DFT results

With LDA, we obtain for a bilayer of WSSe (S-W-Se from the bottom) on WSSe (Se-W-S from the bottom) sliding from AbA BcB to AbA CaC stacking (at -4% biaxial strain, sites lettered from the bottom, anions in capitals) (remark: the same calculation in r2SCAN+rVV10 missed its lab check) a shear domain wall thickness in the FK model of 4.46 nm.